Compound & Method & Remark & Result \\
\hline
MgSe2(100)/BiCuS2(001) heterojunction & r2SCAN+rVV10 with HSE06 band edges & - & valence band offset ΔEv (positive if lower in BiCuS2) -0.185 eV; conduction band offset ΔEc (positive if lower in BiCuS2) 1.28 eV \\
P-3m1 SrZn2As2(10-11) on I-42d AgAlS2(110) & r2SCAN+rVV10 with HSE06 band edges & - & valence band offset ΔEv (positive if lower in AgAlS2) 2.04 eV; conduction band offset ΔEc (positive if lower in AgAlS2) -0.0680 eV \\
Fd-3m Si(110) on Pm-3m K3AuO(110) & r2SCAN+rVV10 with HSE06 band edges & - & valence band offset ΔEv (positive if lower in K3AuO) 0.462 eV; conduction band offset ΔEc (positive if lower in K3AuO) 0.171 eV \\
MgWO4(010)/NiWO4(010) heterojunction & r2SCAN+rVV10 with HSE06 band edges & - & valence band offset ΔEv (positive if lower in NiWO4) -0.743 eV; conduction band offset ΔEc (positive if lower in NiWO4) 0.184 eV \\
OsSi(110)/GaP(110) heterojunction & r2SCAN+rVV10 with HSE06 band edges & - & valence band offset ΔEv (positive if lower in GaP) 1.07 eV; conduction band offset ΔEc (positive if lower in GaP) -0.349 eV \\
Fm-3m KBr(100) on P42/mnm SnO2(100), fit 3 & r2SCAN+rVV10 with HSE06 band edges & - & valence band offset ΔEv (positive if lower in SnO2) 1.14 eV; conduction band offset ΔEc (positive if lower in SnO2) 3.80 eV \\
Cmc21 Al4CO4(110) on R-3 ZnTiO3(0001) & r2SCAN+rVV10 with HSE06 band edges & - & valence band offset ΔEv (positive if lower in ZnTiO3) 0.923 eV; conduction band offset ΔEc (positive if lower in ZnTiO3) 1.37 eV \\
I4/mmm Bi2O2Se(101) on R-3m YOF(0001) & r2SCAN+rVV10 with HSE06 band edges & - & valence band offset ΔEv (positive if lower in YOF) 2.87 eV; conduction band offset ΔEc (positive if lower in YOF) -2.84 eV \\
Fd-3m C(110) on Pnma LaLuO3(001) & r2SCAN+rVV10 with HSE06 band edges & - & valence band offset ΔEv (positive if lower in LaLuO3) 0.803 eV; conduction band offset ΔEc (positive if lower in LaLuO3) -0.448 eV \\
Na2Se(111)/TeO3(0001) heterojunction & r2SCAN+rVV10 with HSE06 band edges & - & valence band offset ΔEv (positive if lower in TeO3) 1.13 eV; conduction band offset ΔEc (positive if lower in TeO3) 0.935 eV \\
MgS(100)/YCrO3(001) heterojunction & r2SCAN+rVV10 with HSE06 band edges & - & valence band offset ΔEv (positive if lower in YCrO3) 0.269 eV; conduction band offset ΔEc (positive if lower in YCrO3) -0.330 eV \\
CaMg2N2(0001)/CrGeTe3(0001) heterojunction & r2SCAN+rVV10 with HSE06 band edges & - & valence band offset ΔEv (positive if lower in CrGeTe3) 0.0688 eV \\
LiOH(001)/MgGeP2(001) heterojunction & r2SCAN+rVV10 with HSE06 band edges & - & valence band offset ΔEv (positive if lower in MgGeP2) -2.93 eV; conduction band offset ΔEc (positive if lower in MgGeP2) 1.17 eV \\
PtP2(110)/AlInN2(100) [wurtzite (11-20)] heterojunction & r2SCAN+rVV10 with HSE06 band edges & - & valence band offset ΔEv (positive if lower in AlInN2) 0.793 eV; conduction band offset ΔEc (positive if lower in AlInN2) 0.0351 eV \\
Rb2O(110)/CuInS2(110) heterojunction & r2SCAN+rVV10 with HSE06 band edges & - & valence band offset ΔEv (positive if lower in CuInS2) 0.623 eV; conduction band offset ΔEc (positive if lower in CuInS2) 2.18 eV \\
RbCl(110)/NaTmS2(10-14) heterojunction & r2SCAN+rVV10 with HSE06 band edges & 4f levels left out & valence band offset ΔEv (positive if lower in NaTmS2) -2.53 eV; conduction band offset ΔEc (positive if lower in NaTmS2) 0.599 eV \\
HfS2(0001)/Cu2ZnSiS4(010) heterojunction & r2SCAN+rVV10 with HSE06 band edges & - & valence band offset ΔEv (positive if lower in Cu2ZnSiS4) -0.827 eV; conduction band offset ΔEc (positive if lower in Cu2ZnSiS4) -1.68 eV \\
Ba5Ta4O15(0001)/Cu2O(111) heterojunction & r2SCAN+rVV10 with HSE06 band edges & - & valence band offset ΔEv (positive if lower in Cu2O) -2.70 eV; conduction band offset ΔEc (positive if lower in Cu2O) -0.304 eV \\
cubic ZrO2(110)/YN(100) heterojunction & r2SCAN+rVV10 with HSE06 band edges & - & valence band offset ΔEv (positive if lower in YN) -2.32 eV; conduction band offset ΔEc (positive if lower in YN) 1.61 eV \\
SrIn2P2(0001)/hexagonal CdS(10-10) heterojunction & r2SCAN+rVV10 with HSE06 band edges & - & valence band offset ΔEv (positive if lower in CdS) 1.66 eV; conduction band offset ΔEc (positive if lower in CdS) 0.468 eV \\
La2O2S(01-11)/CuGaS2(101) heterojunction & r2SCAN+rVV10 with HSE06 band edges & - & valence band offset ΔEv (positive if lower in CuGaS2) -1.01 eV; conduction band offset ΔEc (positive if lower in CuGaS2) 0.886 eV \\
SrZn2P2(10-11)/AgAlS2(110) heterojunction & r2SCAN+rVV10 with HSE06 band edges & - & valence band offset ΔEv (positive if lower in AgAlS2) 1.77 eV; conduction band offset ΔEc (positive if lower in AgAlS2) 0.0231 eV \\
SiO2(001) (I-42d)/GaP(100) heterojunction & r2SCAN+rVV10 with HSE06 band edges & - & valence band offset ΔEv (positive if lower in GaP) -3.54 eV; conduction band offset ΔEc (positive if lower in GaP) 2.08 eV \\
Pnna GeAsSe(001) on C2/m In2Si2O7(110) & r2SCAN+rVV10 with HSE06 band edges & - & valence band offset ΔEv (positive if lower in In2Si2O7) 2.30 eV; conduction band offset ΔEc (positive if lower in In2Si2O7) -0.197 eV \\
Ag5SbS4(010)/BaAgP(11-20) heterojunction & r2SCAN+rVV10 with HSE06 band edges & - & valence band offset ΔEv (positive if lower in BaAgP) -1.14 eV; conduction band offset ΔEc (positive if lower in BaAgP) -0.399 eV \\
I-42d MgSiAs2(100) on I-42d CuInSe2(103) & r2SCAN+rVV10 with HSE06 band edges & - & valence band offset ΔEv (positive if lower in CuInSe2) 0.216 eV; conduction band offset ΔEc (positive if lower in CuInSe2) 1.23 eV \\
CaTe(100)/BaSnO3(100) heterojunction & r2SCAN+rVV10 with HSE06 band edges & - & valence band offset ΔEv (positive if lower in BaSnO3) 2.49 eV; conduction band offset ΔEc (positive if lower in BaSnO3) 1.93 eV \\
F-43m BAs(110) on Pnma CaZrO3(001) & r2SCAN+rVV10 with HSE06 band edges & - & valence band offset ΔEv (positive if lower in CaZrO3) 4.40 eV; conduction band offset ΔEc (positive if lower in CaZrO3) 0.522 eV \\
MgF2(110)/tetragonal HfO2(100) heterojunction & r2SCAN+rVV10 with HSE06 band edges & - & valence band offset ΔEv (positive if lower in HfO2) -2.95 eV; conduction band offset ΔEc (positive if lower in HfO2) 0.378 eV \\
TmN(100)/ZnSiO3(110) heterojunction & r2SCAN+rVV10 with HSE06 band edges & 4f levels left out & valence band offset ΔEv (positive if lower in ZnSiO3) 4.08 eV; conduction band offset ΔEc (positive if lower in ZnSiO3) -0.538 eV \\
WS2(0001)/CaMg2As2(0001) heterojunction & r2SCAN+rVV10 with HSE06 band edges & - & valence band offset ΔEv (positive if lower in CaMg2As2) -1.02 eV; conduction band offset ΔEc (positive if lower in CaMg2As2) -1.36 eV \\
R-3c GaF3(01-12) on I4/mmm SrO2(001) & r2SCAN+rVV10 with HSE06 band edges & - & valence band offset ΔEv (positive if lower in SrO2) -6.78 eV; conduction band offset ΔEc (positive if lower in SrO2) -3.72 eV \\